Simulation summary

cubic Rb2CdNiF6 in #225, neutral point defect Vac_F, 30-atom cell; r2SCAN meta-GGA (remark: not the ground state); avg. 1NN radial relaxation around the defect (+ outward, − inward) -0.094 Å; displacement d_max of the most displaced host atom 0.162 Å